{"formula": "gas-phase ion-pair formation e⁻ + Ni(OH)(Me-amd) → Ni(Me-amd)⁺ + OH⁻ + e⁻", "case": "Me-amd: N,N'-dimethylacetamidinato", "xc": "PBE0-D3(BJ)//ωB97X-D3(BJ)", "remark": "not checked against measurements", "thermodynamic threshold energy at 0 K [eV]": 8.53}
{"formula": "gas-phase DEA reaction IrS₂ + e⁻ → IrS⁻ + S", "xc": "PBE0-D3(BJ)//ωB97X-D3(BJ)", "remark": "not checked against measurements", "thermodynamic threshold energy at 0 K [eV]": 2.16}
{"formula": "dissociative ionization channel e⁻ + [AlH₃]2(g) → AlH₃⁺(g) + AlH₃(g) + 2 e⁻", "xc": "CCSD(T)//ωB97X-D3(BJ)", "remark": "not checked against measurements", "thermodynamic threshold energy at 0 K [eV]": 11.91}
{"formula": "gas-phase dissociative ionization e⁻ + AlMe(OMe) → Al(OMe)⁺ + CH3 + 2 e⁻", "xc": "r2SCAN-D4//ωB97X-D3(BJ)", "remark": "not checked against measurements", "thermodynamic threshold energy at 0 K [eV]": 9.98}
{"formula": "gas-phase dissociative ionization e⁻ + Co(C2Me2)(CO)(NO) → Co(C2Me2)(NO) + CO⁺ + 2 e⁻", "case": "C2Me2: 2-butyne", "xc": "r2SCAN-D4//ωB97X-D3(BJ)", "remark": "not checked against measurements", "thermodynamic threshold energy at 0 K [eV]": 15.89}
{"formula": "dissociative electron attachment to gas-phase Hf(NCO)₄ forming NCO⁻ and Hf(NCO)₃", "xc": "ωB97M-V//ωB97X-D3(BJ)", "remark": "not checked against measurements", "thermodynamic threshold energy at 0 K [eV]": 2.05}
{"formula": "the gas-phase ion-pair formation e⁻ + Ni(dmamp) → Ni⁻ + dmamp⁺ (rearranged) + e⁻", "case": "dmamp: 1-dimethylamino-2-methyl-2-propoxo", "xc": "ωB97M-V//ωB97X-D3(BJ)", "remark": "not checked against measurements; the double hybrid and the other functionals disagree", "thermodynamic threshold energy at 0 K [eV]": 7.33}
{"formula": "the gas-phase ion-pair formation e⁻ + SiHEt → SiH⁻ + C2H5⁺ + e⁻", "xc": "r2SCAN-D4//ωB97X-D3(BJ)", "remark": "not checked against measurements", "thermodynamic threshold energy at 0 K [eV]": 9.56}
{"formula": "gas-phase ion-pair formation e⁻ + AlMe(NMe2) → AlMe⁺ + NMe2⁻ + e⁻", "xc": "r2SCAN-D4//ωB97X-D3(BJ)", "remark": "not checked against measurements", "thermodynamic threshold energy at 0 K [eV]": 9.65}
{"formula": "gas-phase DEA reaction GeF₃ + e⁻ → GeF₂⁻ + F", "xc": "r2SCAN-D4//ωB97X-D3(BJ)", "remark": "not checked against measurements", "thermodynamic threshold energy at 0 K [eV]": 2.19}
{"formula": "gas-phase dissociative electron attachment e⁻ + Ga(dmae) → Ga + dmae⁻", "case": "dmae: 2-dimethylaminoethoxo", "xc": "PBE0-D3(BJ)//ωB97X-D3(BJ)", "remark": "not checked against measurements", "thermodynamic threshold energy at 0 K [eV]": 2.64}
{"formula": "O⁺ fragment ion production via e⁻ + AsOBr → AsBr + O⁺ + 2e⁻ in the gas phase", "xc": "r2SCAN-D4//ωB97X-D3(BJ)", "remark": "not checked against measurements", "thermodynamic threshold energy at 0 K [eV]": 18.85}
{"formula": "gas-phase ion-pair formation e⁻ + HfF4(py) → HfF3(py)⁺ + F⁻ + e⁻", "case": "py: pyridine", "xc": "r2SCAN-D4//ωB97X-D3(BJ)", "remark": "not checked against measurements", "thermodynamic threshold energy at 0 K [eV]": 8.90}
{"formula": "gas-phase dissociative electron attachment e⁻ + OiPr → iPr + O⁻", "case": "parent molecule: isopropoxyl radical", "xc": "ωB97M-V//ωB97X-D3(BJ)", "remark": "not checked against measurements", "thermodynamic threshold energy at 0 K [eV]": 2.50}
{"formula": "gas-phase dissociative ionization e⁻ + CuCp(NH3) → CuCp + NH3⁺ + 2 e⁻", "xc": "ωB97M-V//ωB97X-D3(BJ)", "remark": "not checked against measurements", "thermodynamic threshold energy at 0 K [eV]": 11.53}
{"formula": "gas-phase ion-pair formation e⁻ + Me2NNH2 → (CH3)2NNH⁺ + H⁻ + e⁻", "case": "parent molecule: 1,1-dimethylhydrazine", "xc": "PBE0-D3(BJ)//ωB97X-D3(BJ)", "remark": "not checked against measurements", "thermodynamic threshold energy at 0 K [eV]": 9.25}